First-principles data

With r2SCAN, we obtain for Be2Si3C4 in #115 a shear modulus of elasticity of 213 GPa and a Young modulus of 485 GPa.
With PBEsol, we obtain for SrCaNi2H6 in #225 a shear modulus of elasticity of 55 GPa and a Young modulus of 139 GPa.
Calculations on MgGeN2 in #122 with r2SCAN yield a shear modulus of elasticity of 87 GPa and a Young modulus of 222 GPa.
With r2SCAN, we obtain for LiAg4 in #87 a shear modulus of elasticity of 27 GPa and a Young modulus of 72 GPa.
Calculations on NaHoF4 in C2 with r2SCAN yield a shear modulus of elasticity of 38 GPa and a Young modulus of 96 GPa.
Calculations on Ru2InGa4Al in #58 with r2SCAN yield a shear modulus of elasticity of 67 GPa and a Young modulus of 168 GPa.
With r2SCAN, we obtain for B9C7N8 in #160 a shear modulus of elasticity of 90 GPa and a Young modulus of 220 GPa.
Calculations on TbCuS2 in P21/c with r2SCAN yield a shear modulus of elasticity of 46 GPa and a Young modulus of 117 GPa.
Calculations on Ni2Si3 in P63/mmc with r2SCAN yield a shear modulus of elasticity of 71 GPa and a Young modulus of 187 GPa.
Calculations on Bi2O3 in #114 with r2SCAN yield a shear modulus of elasticity of 30 GPa and a Young modulus of 71 GPa. Measurements on Bi2O3 (β (tetragonal)) find a Young's modulus of 90 GPa (490 nm film on fused quartz, (021) oriented, nanoindentation).
With r2SCAN, we obtain for HfZr2TiPt4 in Cm a shear modulus of elasticity of 56 GPa and a Young modulus of 153 GPa.
Calculations on SiC in Pbam with r2SCAN yield a shear modulus of elasticity of 182 GPa and a Young modulus of 427 GPa. Experiment gives SiC (phase not stated) a shear modulus of 192 GPa (ceramic, armour-grade tile, density 3.154 g/cm3, ultrasonic). Experiment gives SiC (α, P63mc) a Young's modulus of 483 GPa.
Calculations on Lu3TaNb2O12 in C2/c with r2SCAN yield a shear modulus of elasticity of 71 GPa and a Young modulus of 186 GPa.
With r2SCAN, we obtain for TaVRe in #74 a shear modulus of elasticity of 93 GPa and a Young modulus of 250 GPa.
With r2SCAN, we obtain for ZnGa2GeN4 in #121 a shear modulus of elasticity of 108 GPa and a Young modulus of 273 GPa.
Calculations on MnCoSn in Cmcm with r2SCAN yield a shear modulus of elasticity of 58 GPa and a Young modulus of 146 GPa.
With r2SCAN, we obtain for K in #194 a shear modulus of elasticity of 1 GPa and a Young modulus of 3 GPa. Experiment gives K (bcc, Im-3m) a Young's modulus of 3.6 GPa. Experiment gives K (phase not stated) a shear modulus of 1.3 GPa (90 K, low reliability).
Calculations on GdZr2Ni2RuSb3 in #156 with r2SCAN yield a shear modulus of elasticity of 66 GPa and a Young modulus of 167 GPa.
With r2SCAN, we obtain for orthorhombic PdSe2 in Pbca a shear modulus of elasticity of 19 GPa and a Young modulus of 49 GPa.
With r2SCAN, we obtain for Mg2ZnN2 in I4/mmm a shear modulus of elasticity of 31 GPa and a Young modulus of 84 GPa.
With r2SCAN, we obtain for G-phase Ti6Ni16Ge7 a shear modulus of elasticity of 92 GPa and a Young modulus of 238 GPa.
Calculations on TiVO3 in #148 with r2SCAN yield a shear modulus of elasticity of 90 GPa and a Young modulus of 236 GPa.
With r2SCAN, we obtain for BP3O6N2 in C2 a shear modulus of elasticity of 62 GPa and a Young modulus of 138 GPa.
With r2SCAN, we obtain for Rb3Bi2SbF12 in #33 a shear modulus of elasticity of 16 GPa and a Young modulus of 41 GPa.
Calculations on Cu3CoRh2O6 in #12 with r2SCAN+U yield a shear modulus of elasticity of 54 GPa and a Young modulus of 147 GPa.
With r2SCAN, we obtain for Ti4P3S in P63/mmc a shear modulus of elasticity of 89 GPa and a Young modulus of 219 GPa.
With r2SCAN+rVV10, we obtain for LiW2O4IBr4 in P-1 a shear modulus of elasticity of 11 GPa and a Young modulus of 28 GPa.
Calculations on Ga4GeSe4 in #82 with r2SCAN+rVV10 yield a shear modulus of elasticity of 30 GPa and a Young modulus of 73 GPa.
With r2SCAN, we obtain for InS in #10 a shear modulus of elasticity of 18 GPa and a Young modulus of 44 GPa.
Calculations on Sr4ONH2 in #166 with r2SCAN+rVV10 yield a shear modulus of elasticity of 11 GPa and a Young modulus of 30 GPa.
Calculations on CaUF6 in #157 with r2SCAN+U yield a shear modulus of elasticity of 42 GPa and a Young modulus of 110 GPa.
Calculations on Pd4BH3 in #55 with r2SCAN yield a shear modulus of elasticity of 20 GPa and a Young modulus of 58 GPa.